{"formula": "Pb4Bi3Fe2Cr3O16", "sg": "C2", "xc": "r2SCAN+U", "formation energy from the elements [eV atom⁻¹]": -1.6}
{"formula": "Pd₂SiSe₄", "sg": "#141", "xc": "r2SCAN+rVV10", "formation energy from the elements [eV atom⁻¹]": -0.3}
{"formula": "kagome metal CsTi₃Bi₅", "xc": "r2SCAN+rVV10", "formation energy from the elements [eV atom⁻¹]": -0.4}
{"formula": "LaYAl₂O₆", "sg": "#26", "xc": "HSE06", "formation energy from the elements [eV atom⁻¹]": -3.4}
{"formula": "zinc-blende ZnO", "experiment": "ZnO (P63mc): formation enthalpy -348.28 kJ/mol, or -1.8048 eV/atom (298.15 K)", "xc": "HSE06", "formation energy from the elements [eV atom⁻¹]": -1.5}
{"formula": "Na₄Li₇MgSn₄", "sg": "#215", "xc": "r2SCAN", "formation energy from the elements [eV atom⁻¹]": -0.3}
{"formula": "3R-MoSe2", "sg": "R3m", "experiment": "MoSe2 (P63/mmc): formation enthalpy -234.4 kJ/mol (298 K, fluorine combustion calorimetry)", "xc": "r2SCAN+rVV10", "formation energy from the elements [eV atom⁻¹]": -0.8}
{"formula": "BaGe2Te3Se2", "sg": "Fd-3m", "xc": "r2SCAN+rVV10", "formation energy from the elements [eV atom⁻¹]": -0.7}
{"formula": "Y₆BeI₁₂", "sg": "#6", "xc": "r2SCAN", "formation energy from the elements [eV atom⁻¹]": -1.3}
{"formula": "Rb₄KTlCd₂Ga₂Se₈", "sg": "#4", "xc": "HSE06", "formation energy from the elements [eV atom⁻¹]": -1.0}
{"formula": "Cs₃CuSiTe₄", "sg": "#14", "xc": "r2SCAN", "formation energy from the elements [eV atom⁻¹]": -0.8}
{"formula": "Sr4Ni3O9", "sg": "P321", "case": "no spin", "xc": "r2SCAN+U", "formation energy from the elements [eV atom⁻¹]": -2.0}